DFT results

We ran HSE03 on Na4Mg4SbP3 in Cm (remark: doubtful: it includes the strain energy of another functional's geometry) and found that its energy of mixing from NaMgP and NaMgSb in the P63mc structure is 22.33 meV/atom.
When ordered NaMgSb₀.₇₅P₀.₂₅ in Cm is calculated with AM05 (remark: doubtful: it includes the strain energy of another functional's geometry), the energy of mixing from NaMgP and NaMgSb in the P63mc structure is 19.62 meV/atom.